{"compound": "near-interface N_O plus H in an a-Al2O3/a-InGa3Zn2O8 stack", "system": "0.2 angstroms inside the InGa3Zn2O8 (amorphous) from interface 1", "method": "DFT-HSE06", "remark": "one site in one model; a metastable level; the glass itself may hold the carrier; the passivant doesn't stay bonded at the defect; includes a wider rearrangement of the stack; its depth differs with its charge; this method missed its lab check", "trap energy ET − EV for the +2/+1 transition, with respect to the a-InGa3Zn2O8 valence band [eV]": 2.14}
{"compound": "near-interface C_O plus H in an a-HfO2/a-InGa3Zn2O8 stack", "system": "0.1 angstroms inside the HfO2 (amorphous) from interface 1", "method": "HISS", "remark": "one site in one model; a metastable level in HSE06; the glass itself may hold the carrier; includes a wider rearrangement of the stack; its depth differs with its charge; the same calculation in HSE06 missed its lab check", "trap energy ET − EV for the +2/+1 transition, with respect to the a-InGa3Zn2O8 valence band [eV]": 3.29}